Simulation summary

1. La₂MgZnN (P4/mmm): HSE formation energy from the elements -0.61 eV atom⁻¹
2. AlB2Sb3 (P3m1): GGA-PBEsol (remark: without LO-TO splitting) highest Γ-point phonon frequency 576 cm^-1
3. Cs₂GeP₂ (Ibam), -2.4% biaxial strain in the (100) plane: HSE (remark: without LO-TO splitting) highest Γ-point phonon frequency 376 cm^-1
4. TiAg₂ (Cmcm): MACE-MPA-0 (machine-learned potential) (remark: not the ground state) formation energy from the elements 0.05 eV atom⁻¹
5. CsInTe₂ (I-4m2): r²SCAN calculated bandgap energy 1.01 eV [expt.: CsInTe2 (I4/mcm): band gap 2.16 eV]
6. Ge₃S₃Se₂Te (P3m1): optB88-vdW density of states N(E) averaged over approximately EF ± 0.2 eV 0.306 states/eV per atom
7. BaSnWO6 (P312): DFT-LDA (remark: doubtful: it includes the strain energy of another functional's geometry) formation energy from the elements -2.57 eV atom⁻¹
8. Ta2Te3Se (P-3m1): HSEsol calculated bandgap energy 0.00 eV
9. CuZnScSe3 (Cm): r²SCAN crystallographic density Dx 4.782 g/cc, average nearest-neighbor distance 2.450 angstrom, a-axis lattice constant 13.40 angstrom, unit cell dimension b 4.097 angstrom, cell parameter along the c axis 5.729 angstrom, β angle of the conventional unit cell 114.9 degrees
10. SiGe3 (R-3m): MACE-MPA-0 (machine-learned potential) lowest q = 0 optical phonon frequency ν_opt (minus sign if imaginary) 57.99 cm^-1
11. Zr2TiCo6Sn3 (Immm): rVV10 (remark: doubtful: it includes the strain energy of another functional's geometry) formation energy from the elements -0.35 eV atom⁻¹
12. Ru₂Co (C2/c): r²SCAN average distance from the Co site to its 12 nearest neighbors 2.611 angstrom
13. PtNiCuAl₂ (Cm): HISS+SOC atomic volume 14.4 Å^3/atom
14. GaAlInB₂N₅ (Cm): GW (G0W0@r2SCAN) calculated direct gap Eg,dir 3.310 eV
15. InAl₃AsSb₃ (Cm), at 2 GPa: HSE distance from As to its farthest first-shell neighbor 2.535 angstrom, volumetric strain -3.260 %
16. Ir₄Bi₄TeSe₃ (R3): GGA-PBEsol Debye temperature from elastic constants 283.0 K